Calculated properties

When the reaction SiHCl3(g) → SiHCl2* + Cl* (dissociative adsorption) at the two atoms of one dimer (bare Ge and bare Ge) on H-precovered Si0.5Ge0.5(001)-(2×1), reaction site excepted, under −2.0% epitaxial strain to match Si (in-plane supercell area 2.36 nm²) is calculated with r2SCAN+rVV10 (remark: one random arrangement of the alloy), the transition-state interatomic distance of the Si–Ge bond made in the reaction is 2.82 Å, the transition-state interatomic distance of the Cl–Ge bond made in the reaction is 2.50 Å, the transition-state interatomic distance of the Si–Cl bond broken in the reaction is 2.20 Å and the lower bound on the imaginary vibrational wavenumber of the transition state is 64 cm^-1.